First-principles data

## ordered Ba0.5Ca0.5In0.25Ga0.75Al (I4mm, No. 107)
PBEsol results
bulk modulus B: 36 GPa